Calculated properties

At the r²SCAN level, an In atom (bonded to 4 O and 1 H; to 5 O without the defect; 2.26 Å from the defect) at an O vacancy holding one H (charge -1; as H on metal; the missing O was bonded to 2 In, 1 Ga and 1 Zn; nearest metals Zn at 1.6 Å, Ga at 2.2 Å, In at 2.4 Å, Ga at 3.1 Å and In at 3.3 Å) in InGaZnO₄ with an amorphous structure (remark: such values missed their lab check, which had only other elements; a learned potential made the glass; metals trap two of the electrons, and in HSE06 such forms are almost never as stable as charge +1) shows a C_Q(¹¹⁵In) of 206 MHz and a ηQ of 0.89.